| compound | case | functional | remark | infrared intensity I_⊥ (per cell, field perpendicular to the surface plane) [km/mol] |
|---|---|---|---|---|
| amorphous SiO2 with 4.1 OH per nm² | band of the antisymmetric C-H stretch of CH3 bonded to C (mixed with the antisymmetric C-H stretch of CH3 bonded to N; 3 modes per cell) at the reacting site before the step (O)2Hf(NEtMe)2* + H2O → (O)2Hf(NEtMe)(OH)* + HNEtMe (earlier: Hf(NEtMe)4 binds at O-H and loses NEtMe as HNEtMe, then the grafted group loses NEtMe as HNEtMe to another O-H), 1.5 nm² cell | GGA-PBEsol | not checked against measurements; one small patch, and a learned potential made the glass | 6.7 |
| amorphous InGaZnO4 with 6.9 OH per nm² | band of the antisymmetric N-C stretch of CH3 bonded to N (mixed with the rock of CH3 bonded to N; one mode per cell) at the reacting site before the step O-H* + O-SiMe2(NMe2)* → (O)2SiMe2* + HNMe2 (earlier: SiMe2(NMe2)2 binds at O-H and loses NMe2 as HNMe2), 1.2 nm² cell | r²SCAN+rVV10 | not checked against measurements; one small patch, and a learned potential made the glass | 0.0 |